Sr-La-Ga compound SrLaGa2 (space group Amm2, #38)
functional: SCAN+rVV10
electronic density of states near the Fermi level (within about 0.2 eV): 0.868 states/eV per atom
⟨v_F⟩: 2.528 10⁵ m/s

Sr2RuAlO6 (space group Fm-3m)
functional: SevenNet-0 (machine-learned potential)
remark: not the ground state; without LO-TO splitting
highest-frequency Γ mode without LO–TO splitting: 772 1/cm

At3CaRb (space group P63/mmc, #194)
functional: AM05+SOC
atomic volume: 50.3 A^3/atom

orthorhombic tridymite (O2Si) (space group C2221, #20)
functional: WC
theoretical VBM–CBM gap: 6.12 eV
measured: O2Si (phase not stated): band gap = 9.0 eV (300 K)

cesium sodium gallium hydride (Cs2NaGaH6) (space group Fm-3m, #225)
functional: DFT (LDA)
theoretical VBM–CBM gap: 0.91 eV

O4SiSn (space group Cmmm, #65), +2% axial strain along [001] at fixed cross-section
functional: DFT-HSE06
theoretical min. direct gap: 3.829 eV

scandium cobalt iridium boride (ScCoIr2B2) (space group Cccm, #66)
functional: DFT (LDA)
theoretical VBM–CBM gap: 0.00 eV

Ti2AlO (space group P63/mmc)
functional: MACE-MPA-0 (machine-learned potential)
elastic tensor component C44: 111.5 GPa
Voigt-Reuss-Hill Poisson ratio ν_VRH: 0.282
polycrystalline longitudinal elastic wave velocity v_l: 7.938 km/s
shear sound speed (polycrystalline): 4.376 km/s
Θ_D (elastic): 618.9 K